crystal & system & method & remark & result \\
\hline
Si–Ge bond oxidation in Si(GeH₃)(OH)₂-GeH₃ (SiGe cluster model) by aqueous H₂O₂ & cluster-continuum, 1 added explicit waters, etchant at 1 M, stepwise oxidative path & ωB97M-V/SMD//B3LYP-D4 & this method missed its lab check & electronic energy of the entrance-channel complex relative to the separated-reactant asymptote -32.9 kJ mol⁻¹; ΔE_elec of TS1 (Si–O formation, 2 H transfers) vs. separated reactants 50.0 kJ mol⁻¹; electronic energy of the intermediate (IM, adduct) relative to the separated-reactant asymptote 18.1 kJ mol⁻¹; electronic energy of the second transition state relative to the separated reactants, Ge-O forms, Si-Ge breaks, O-O breaks and H transfer 35.9 kJ mol⁻¹; ΔE_elec of the product complex vs. separated reactants -513.0 kJ mol⁻¹ \\
Ge–H oxidation in Ge(SiH₃)₂(OH)–H (SiGe cluster model) by H₂O₂(aq) & stepwise oxidation mechanism, 3 additional explicit waters, etchant concentration 1 mol/L & ωB97M-V/SMD//B3LYP-D4 & this method missed its lab check & electronic energy of the entrance-channel complex relative to the separated-reactant asymptote -34.1 kJ mol⁻¹; ΔE_elec of TS1 (Ge–O formation, 3 H transfers) vs. separated reactants 54.8 kJ mol⁻¹; electronic energy of the intermediate (IM, adduct) relative to the separated-reactant asymptote 42.2 kJ mol⁻¹; ΔE_elec of the product complex vs. separated reactants -423.2 kJ mol⁻¹ \\
the aqueous cleavage of the Ge-Si bond of Ge(OH)2-Si on an edge of a ten-atom cage cut from silicon and capped with H, as on a (100) face, with Si elsewhere (a cluster model of SiGe) by F⁻ & 3 further explicit waters, etchant at 1 mol/L, associative path & ωB97M-V/SMD//B3LYP-D4 & this method missed its lab check & electronic energy of the entrance-channel complex relative to the separated-reactant asymptote -59.8 kJ mol⁻¹; ΔE_elec of TS1 (Ge-F formation) vs. separated reactants -39.8 kJ mol⁻¹; ΔE_el (separated reactants → INT1 adduct) -46.4 kJ mol⁻¹; ΔE_elec of INT2 (bond broken, new group on the center) vs. separated reactants 24.7 kJ mol⁻¹; ΔE(TS3, H transfer) relative to isolated reactants 56.6 kJ mol⁻¹; ΔE_elec of the product complex vs. separated reactants -21.2 kJ mol⁻¹ \\
reaction SiH(SiH₃)₂-SiH₃ + F⁻ (Si-Si cleavage, aqueous, Si cluster model) & 4 additional explicit H₂O, etchant at 1 mol L⁻¹, associative reaction path & ωB97M-V/SMD//B3LYP-D4 & this method missed its lab check & electronic energy of the entrance-channel complex relative to the separated-reactant asymptote -34.8 kJ mol⁻¹; ΔE_elec of TS1 (Si-F formation) vs. separated reactants -2.6 kJ mol⁻¹; ΔE_el (separated reactants → INT1 adduct) -5.3 kJ mol⁻¹; ΔE_elec of INT2 (bond broken, new group on the center) vs. separated reactants 41.6 kJ mol⁻¹; electronic energy of the third intermediate relative to the separated reactants, with the bond broken and a new group on the center 50.7 kJ mol⁻¹; ΔE_elec(separated reactants → TS4, H transfer) 60.4 kJ mol⁻¹ \\